Simulation summary

## InPd₂Zr₂Sb [I4̄2d]
r2SCAN results
electronic permittivity: 19.7
ionic permittivity: 4.14
refractive index: 4.44
birefringence: 0.013
reflectance below the gap: 0.399
electronic polarisability: 26.5 Å³ per formula unit

## Bi₂YbO₄Br [P4/mmm]
r2SCAN and PBEsol+U results
electronic permittivity: 6.09
ionic permittivity: 16.2
refractive index: 2.47
birefringence: 0.156
reflectance below the gap: 0.179
electronic polarisability: 20.6 Å³ per formula unit